First-principles data

crystal  space group  theory  calculated bandgap [eV]
titanium niobium sulfide (TiNb2S4)  Pnnm, No. 58  DFT (PBEsol)  0.0